Computed values

* hexagonal gallium nitride, Ge$_\text{N}$, charge +2, spin 3/2, about C3v symmetry, nucleus: Ga with 4 N at 1.95 to 1.96 Å, 3.31 Å from the atom with the most spin: r²SCAN on HSE06 geometries (remark: the isotropic part lacks core polarization; in a test radical the isotropic part was over 25% off the all-electron value) isotropic ⁶⁹Ga hyperfine coupling a -6.45 MHz, axial ⁶⁹Ga hyperfine coupling b (A∥ = a + 2b) -0.01 MHz